DFT results

At the DFT (PBEsol) level, the solute Pd on the (110) surface of Mo in Im-3m (unreconstructed, with the step along [1-11], on the vicinal (5 4 -1) surface with terraces 11.5 Å wide, one Pd per 8.1 Å of step, with Pd in place of a top-layer Mo atom at the step's foot) shows a height h above the ideal (unrelaxed) step edge of -1.96 Å, a lateral distance from the unrelaxed step edge (positive towards the lower terrace) of 1.51 Å and a nearest Pd–Mo separation of 2.66 Å.